Calculated properties

We ran r²SCAN on FeMnSi4 (space group P4/mmm) (remark: the magnetic order is undecided) and found that its magnetic moment per atom is 0.15 μ_B/atom.

We ran HSE on In11YN12 (space group Pmc21) and found that its minimum direct CB1–CB2 splitting near the CBM (HSE06, up to 5 eV) is 0.91 eV.

When a (011)-oriented surface of WO3 (space group P212121) is calculated with r²SCAN, the ionization energy is 8.23 eV.

We ran r²SCAN on Ga4In3 (space group Pbcm) and found that its average interband ε_2 from 800 to 2500 nm is 117.8, its mean absorption cross section per unit volume of a small sphere in water at wavelengths from 700 to 1350 nm is 0.9 μm² per μm³ and its mean absorption cross section per unit volume of a small sphere in water at wavelengths from 400 to 700 nm is 3.7 μm² per μm³.

We ran SCAN on Ir2Bi2O7 (space group Fd-3m) and found that its magnetic moment per atom is 0.00 μ_B/atom.

We ran r²SCAN on a (01-12)-oriented surface of NiCoSi4 (space group R-3m) (without spin polarization) and found that its surface energy σ is 1.46 J m-2.

We ran r²SCAN on Al2CoCu3O6 (space group C2/m) and found that its G is 85 GPa and its elastic modulus is 223 GPa.

When a (10-13)-oriented surface of Sc2B2S (space group P-6m2) is calculated with r²SCAN, the surface energy σ is 1.70 J m-2.

When NbRbO2F2 (space group Pc) is calculated with r²SCAN, the magnetic moment per atom is 0.00 μ_B/atom.

We ran r²SCAN on double perovskite ReCoBa2O6 and found that its ρ is 7.79 g cm⁻³ and its cohesive energy per atom is 5.68 eV per atom.

When WBi3Sr3NaO12 (space group P1) is calculated with r²SCAN, the atomic volume is 15.1 Å³ per atom.

When CeBaN2 (space group R-3m) is calculated with HSE, the calculated bandgap is 1.23 eV.

When RaBr2 (space group Fm-3m) (gap: G0W0) is calculated with the Bethe-Salpeter equation (on r²SCAN's bands), the BSE-calculated electron–hole binding energy of the lowest-lying spin-singlet exciton is 0.553 eV, the energy of the first bright exciton relative to the lowest singlet exciton is 0.000 meV, the splitting between the lowest singlet and the first non-dark singlet is 0.000 meV, the total oscillator strength of the lowest bright exciton is 7.69 per nm³, the oscillator strength f of the lowest-energy bright exciton, maximized over light polarization is 7.7 per nm³ and the singlet–triplet exchange splitting of the lowest exciton is 106.8 meV.

When GaCdDy (space group P-62m) is calculated with r²SCAN, the intrinsic resistivity at 300 K is 44.7 μΩ·cm.

When BiPbTe4 (space group P-3m1) (temperature: 600, bands: hse06, carriers: holes, doping: 19) is calculated with AMSET without the carriers' screening of phonons (r²SCAN's bands fitted to HSE06's, with spin-orbit coupling), the AMSET-predicted Seebeck coefficient α at n_h = 10¹⁹ cm⁻³ and T = 600 K is 165 μV K⁻¹, the AMSET-calculated p-type power factor maximized over carrier concentration at 600 K is 14.1 μW/(cm K²), the peak thermoelectric power factor (PF) for holes along the most favorable axis calculated with AMSET at 600 K is 16.4 μW/(cm K²), the ratio of the maximum p-type power factor along the best axis to the worst-axis power factor at the same carrier concentration (AMSET, 600 K) is 1.7 and the p-type zT_max at 600 K for an assumed κ_lat is 0.64.

We ran r²SCAN with the RPA's correction on a neutral nickel vacancy in Ni3Si2 (space group P21/m) and found that its RPA-corrected vacancy formation energy of the least electronegative element is 0.98 eV.

When a (110)-oriented surface of ClF8As (space group C2/c) is calculated with r²SCAN+rVV10, the surface energy σ is 0.14 J m-2.

When NaLuF4 (space group Pnma) is calculated with r²SCAN, the ρ is 6.49 g cm⁻³, the energy relative to the most stable decomposition products is -37 meV atom⁻¹ and the cohesive energy per atom is 5.44 eV per atom.

When a (21-30)-oriented surface of Zn4CuCa (space group P-6m2) is calculated with GGA-PBEsol, the surface energy σ is 1.18 J m-2.

We ran HSE06 with spin-orbit coupling where it matters, at 300 K on Ga2MgN2 (space group P3m1) and found that its valence-band DOS effective mass m_d* from HSE06 is 6.64 m₀.

When V3B2O6 (space group Pnnm) (temperature: 300) is calculated with r²SCAN+U, the r2SCAN+U BTE 4ph share of heat-carrying phonon scattering at T = 300 K is 5.1 % and the Λ_50 (r2SCAN+U phonon BTE, 300 K) is 69.0 nm.

When ZrHfCaN3 (space group P3m1) is calculated with GGA-PBEsol, the calculated bandgap is 0.00 eV.

When Heusler Co2TiSn (space group Fm-3m) is calculated with r²SCAN, the magnetic moment per atom is 0.50 μ_B/atom. In the lab, it shows a saturation moment per atom of 0.5 μB (L2_1 Heusler).

When BeMoSi (space group Fdd2) is calculated with GGA-PBEsol, the G is 94 GPa and the elastic modulus is 244 GPa.